DFT results

According to r2SCAN meta-GGA, YB2 on β-Ga2O3(010) has an interfacial energy of -2.42 J/m2.

According to r2SCAN meta-GGA, YPd₃ on top of InAlP₂(110) has an interfacial energy of -0.02 J/m2.